r2SCAN run on Pd12AlSb3 [P4/mmm] finished: real part of the dielectric function at 633 nm = -3.8, Im(ε) at 633 nm = 34
r2SCAN run on MgPd2Al [Fm-3m] finished: real part of the dielectric function at 633 nm = -8.6, Im(ε) at 633 nm = 3.4
r2SCAN run on PtZnAl4 [I41/amd] finished: real part of the dielectric function at 633 nm = -1.9, Im(ε) at 633 nm = 6.5
r2SCAN run on TaPd9Sb2 [P4/mmm] finished: real part of the dielectric function at 633 nm = -1.8, Im(ε) at 633 nm = 32